DFT results

unpassivated Cu(111) surface, reaction Me* → CH2* + H* (ligand's decomposition on a metal; following CH4 → Me* + H), 0.88 nm² slab cell by rev-vdW-DF2//r2SCAN+rVV10 → barrier height 1.36 eV, activation energy of the reverse reaction 0.50 eV
otherwise unpassivated InN(10-10) surface, reaction In(CH3)2* + H* → InCH3* + CH4(g) (elimination from an adsorbed fragment; the group's CH3 leaves with the other site's H) at two bonded surface atoms (In-H and N-In(CH3)2), 1.61 nm² slab cell by HSE06-D3(BJ)//r2SCAN+rVV10 (remark: not checked against measurements; a lower path may exist; the surface rearranged as it relaxed) → forward barrier from the beginning of the reaction path 1.80 eV, E$_{a}$,rev (from adsorbed products) 1.93 eV
Si$_{0.75}$Ge$_{0.25}$(001) 2×1 surface with spectator H adatoms away from the reaction site, reaction Ge2H6(g) → GeH3* + GeH3* (dissociative adsorption) at the two atoms of one dimer (bare Si and bare Si), 2.41 nm² slab cell by r2SCAN+rVV10 (remark: this method missed its lab check on barriers; a lower path may exist; a structure isn't fully relaxed; one random arrangement of the alloy) → ΔE‡ (from the adsorbed state) 0.86 eV, E$_{TS}$ − E(separated reactants) 0.35 eV, maximum uphill energy along the reaction pathway, from any state to any later one 0.86 eV
amorphous InGaZnO$_{4}$ with a surface OH density of 6.9 nm⁻², reaction O-H* + InCl3 → O-InCl2* + HCl (first ligand exchange), periodic cell with a 1.16 nm² cross section by HSE06-D3(BJ)//r2SCAN+rVV10 (remark: r2SCAN+rVV10 missed its lab check on barriers; a lower path may exist; a more strongly bound state lies off this path; one patch of a glass that a learned potential made; the gas binds more strongly elsewhere, from where a barrier would be higher) → intrinsic activation energy (adsorbed state to transition state) 1.37 eV, overall barrier for reaction and desorption, taken as the largest uphill energy difference from any earlier to any later state 1.66 eV
Si(100)-(2×1):H with one H per dimer atom, etch step (*Si)2(*SiH)Si• + CH3Cl(g) → (*Si)2(*SiH)SiCl + CH3(g) (the dangling bond taking Cl from CH3Cl), periodic slab with a lateral area of 1.18 nm² by rev-vdW-DF2//r2SCAN+rVV10 (remark: r2SCAN+rVV10 missed its lab check on barriers; semilocal DFT tends to lower or remove radicals' barriers) → barrier height ΔE‡ above the adsorbed pre-reaction complex 0.25 eV, energy of the transition state with respect to the infinitely separated reactants 0.00 eV, E$_{a}$,rev (from adsorbed products) 0.47 eV, overall reaction barrier, taken as the greatest climb from any state to a later one on the energy profile including desorption 0.25 eV
bare tetragonal SrTiO3(001), TiO2-ended, etch step Br2(g) → Br (on 1 O) + Br (on 1 Ti) (Br2 breaking its Br-Br bond), 1.21 nm² cell by rev-vdW-DF2//r2SCAN+rVV10 (remark: not checked against measurements; a lower path may exist) → barrier height measured from the adsorbed state 0.28 eV, E$_{TS}$ − E$_{separated}$ reactants -0.43 eV, activation energy of the reverse reaction 0.18 eV
amorphous GeS2, reaction Ge-S + NH3 → Ge-NH2 + H-S of one molecule with one Ge-S bond, at one 2.22 Å bond picked as typical, with the attacked Ge bonded to 4 S, and the leaving S to 2 Ge at an angle of 100° to the bond by r2SCAN+rVV10 (remark: barely checked against measurements; a learned potential made the glass; other bonds change too; probably about 0.2 eV too low, to judge by coupled cluster on molecules; the highest of 2 saddles; includes the molecule's move from another atom, where it may react more easily) → activation energy E$_{a}$ from the lowest-energy pre-reaction state at the bond 1.21 eV
monoclinic HfO$_{2}$(-111) bearing 2.3 terminal OH and 2.3 bridging OH per nm² (hydroxylated), reaction O-H* + O-InMe2* → (O)2InMe* + CH4 (later ligand exchange; following O-H* + InMe3 → O-InMe2* + CH4; the grafted In is bonded to one O and one OH of the surface), periodic cell with a 1.31 nm² cross section by rev-vdW-DF2//r2SCAN+rVV10 (remark: r2SCAN+rVV10 missed its lab check on barriers) → activation energy E$_{a}$ 1.51 eV, activation barrier for the reverse reaction, starting from the adsorbed products 1.20 eV